Simulation summary

* LiCoAs (No. 129): DFT-r2SCAN rms displacement along one axis at 0 K (Li) 0.092 Å, rms displacement along one axis at 0 K (Co) 0.042 Å, rms displacement along one axis at 0 K (As) 0.040 Å
* Al2BiSb (No. 122), hole transport: HSE06 + SOC Seebeck coefficient at 900 K (doping 1e+18 per cm³) 526 μV/K, Seebeck coefficient at 900 K (doping 1e+19 per cm³) 367 μV/K, Seebeck coefficient at 900 K (doping 1e+20 per cm³) 183 μV/K
* Cu2ZnSiS4 (Pc), at 300 K: DFT-r2SCAN lattice thermal conductivity (a) 6.7 W/(m K), lattice thermal conductivity (b) 5.7 W/(m K), lattice thermal conductivity (c) 6.2 W/(m K)
* manganese(II) metaphosphate (No. 15): r2SCAN+U (remark: without LO-TO splitting) highest zone-center phonon frequency 1258 cm-1
* Ba2PtH6 (Cmce), at 300 K: DFT-r2SCAN frequency below which heat is carried in 100 nm grains (50%) 53 cm-1, frequency below which heat is carried in 100 nm grains (90%) 96 cm-1
* CaAuO2 (No. 12): DFT-r2SCAN electronic permittivity 6.91, ionic permittivity 9.20, refractive index 2.63, birefringence 0.722, reflectance below the gap 0.201, electronic polarisability 8.90 Å³ per formula unit
* BaIr2GaAs (I4mm): DFT-r2SCAN superconducting temperature at other mu star (0.10) 0.00 K, superconducting temperature at other mu star (0.16) 0.00 K
* MgZnSnF6 (No. 149), conduction electrons: HSE06 + SOC Seebeck coefficient at 600 K (doping 1e+18 per cm³) -530 μV/K, Seebeck coefficient at 600 K (doping 1e+19 per cm³) -334 μV/K, Seebeck coefficient at 600 K (doping 1e+20 per cm³) -159 μV/K, Seebeck coefficient at 600 K (doping 1e+21 per cm³) -92 μV/K
* SnSbBS4 (P21): r2SCAN+rVV10 mean phonon frequency (Sn) 87 cm-1, mean phonon frequency (Sb) 112 cm-1, mean phonon frequency (B) 646 cm-1, mean phonon frequency (S) 240 cm-1
* HgZnSeS (No. 160), at 300 K: r2SCAN+rVV10 median speed (heat carriers along the worst direction) 1.3 km/s, median lifetime (heat carriers along the worst direction) 26 ps
* BaVO2(AsO4) (No. 14): DFT-HSE06 electronic permittivity 3.38, refractive index 1.84, birefringence 0.124, reflectance below the gap 0.087, electronic polarisability 13.8 Å³ per formula unit
* ZnNi2IrO6 (No. 146), at 600 K: r2SCAN+U frequency below which heat is carried in 100 nm grains (50%) 71 cm-1, frequency below which heat is carried in 100 nm grains (90%) 160 cm-1
* 2H-AgInO2 (P63/mmc), holes: HSE06 + SOC highest power factor over relaxation time (300 K) 48 ×10¹⁰ W/(m K² s), highest power factor over relaxation time (600 K) 80 ×10¹⁰ W/(m K² s), highest power factor over relaxation time (900 K) 100 ×10¹⁰ W/(m K² s)
* CaIn2F8 (No. 12), conduction electrons: r2SCAN + SOC highest power factor over relaxation time (300 K) 3.2 ×10¹⁰ W/(m K² s), highest power factor over relaxation time (600 K) 8.8 ×10¹⁰ W/(m K² s), highest power factor over relaxation time (900 K) 16 ×10¹⁰ W/(m K² s)
* Zn2P2S7 (C2): DFT-r2SCAN refractive indices for light polarised (along b) 2.234, refractive indices for light polarised (at θ = 71° from z and φ = 180° from x) 2.303, refractive indices for light polarised (at θ = 19° from z and φ = 0° from x) 2.376
* ZrTe4 (No. 124): PBEsol + SOC resistivity at 300 K (a) 72 μΩ cm, resistivity at 300 K (c) 59 μΩ cm